Computed values

| compound | space group | functional | density [g/cm³] | energy above competing phases [meV/atom] | cohesive energy [eV/atom] | states at Fermi level [per eV per atom] |
|---|---|---|---|---|---|---|
| ZrCuSn | Pnma | r2SCAN+rVV10 | 8.22 | -28 | 4.99 | 0.38 |